Simulation summary

| Compound | Symmetry | Functional | Remark | ΔEf [eV per atom] |
|---|---|---|---|---|
| HfPdAu | I4mm | DFT-LDA | doubtful: it includes the strain energy of another functional's geometry | -0.81 |